Calculated properties

A Ge substitutional on In (next to 2 As and 2 Sb) in ordered In0.4Ga0.6As0.2Sb0.8 (space group Cm, monoclinic) (doped with 25% germanium) was studied in r2SCAN, where its computed energy separation between the highest filled and lowest empty states equals 0.000 eV. Ir substituting for Ru (next to 6 Ge, 6 Ru and 1 Si) in Ru4Ge3Si (space group R3) (1 in 16) was studied in AM05, where its computed energy separation between the highest filled and lowest empty states equals 0.000 eV. Within PBE+D3(BJ), a P substitutional on Se (site 1 of 4) in SnPtS2Se2 (space group P3m1, trigonal) (1-in-12 replacement) is found to have a computed energy separation between the highest filled and lowest empty states of 0.000 eV. Ge substituting for Ga (site 1 of 2) in InGa2As3 (space group P21) (1 in 8) was studied in r2SCAN, where its computed energy separation between the highest filled and lowest empty states equals 0.000 eV. Si substituting for Al (next to 3 As and 1 Sb) in Al3PAsSb (space group P3m1) (3.7% Si) was studied in LDA, where its computed energy separation between the highest filled and lowest empty states equals 0.000 eV. Within r²SCAN+D3(BJ), HgSnCO (space group R3m) is found to have a computed energy separation between the highest filled and lowest empty states of 0.000 eV. Within HSE06, a neutral Si vacancy (4-fold site) in SnSi3O8 (space group Immm) (36-atom cell) is found to have a computed energy separation between the highest filled and lowest empty states of 0.000 eV and a maximum local spin moment of 0.446 μ_B. A neutral N-site vacancy (site 3 of 4) in YSc2N3 (space group P2/m, monoclinic) (calculated in a cell of 24 atoms) was studied in PW91, where its computed energy separation between the highest filled and lowest empty states equals 0.000 eV.